Calculated properties

Q: What does HSE give for BiCdS2Cl (Pnma)?
A: The computed electronic band gap is 2.8 eV.

Q: What does PBE0 give for Ba3Ni2O4(PO4)2 (C2/m)?
A: The computed electronic band gap is 0.0 eV.

Task: estimate the HSE result for germanium difluoride (P41212).
Answer: computed electronic band gap 5.2 eV

Q: What does r²SCAN give for ordered Cs1.5Rb0.5CrO4 (P-3m1)?
A: The computed electronic band gap is 3.4 eV.

Q: What does GGA-PBE give for LaReC (P42/mmc)?
A: The computed electronic band gap is 0.0 eV.

Q: What does r2SCAN+rVV10 give for Au3TeBr (R3m)?
A: The computed electronic band gap is 1.8 eV.

Task: estimate the r2SCAN+U result for KScTi2O6 (Pc).
Answer: computed electronic band gap 2.9 eV

Task: estimate the GGA-PBE result for Zr4GeAsTe4 (P2/m).
Answer: computed electronic band gap 0.0 eV